{"compound": "CaPt2O4", "space_group": "No. 131", "system": "Sb_Pt, 1 out of 8", "method": "hybrid DFT (HSE06)", "average DOS within approximately ±0.4 eV of the Fermi level [states/eV per atom]": 0.267}
{"compound": "Zr4AgZn", "space_group": "P4/mmm", "system": "neutral Zn-on-Zr antisite (13-fold site), 24-atom cell", "method": "DFT (r2SCAN)", "average DOS within approximately ±0.4 eV of the Fermi level [states/eV per atom]": 0.686}
{"compound": "Ti2Al2Hf2C5", "space_group": "No. 166", "system": "Si_C (5-fold site), 1 out of 15", "method": "HSE03", "remark": "doubtful: the cells may differ in a second way, such as a distortion that only some of them made, so their differences needn't come from the stated change", "average DOS within approximately ±0.4 eV of the Fermi level [states/eV per atom]": 0.231}
{"compound": "Hf2Pd9Bi", "space_group": "No. 123", "system": "C_i^{0}, 24-site supercell", "method": "hybrid DFT (HSE06)", "average DOS within approximately ±0.4 eV of the Fermi level [states/eV per atom]": 0.338}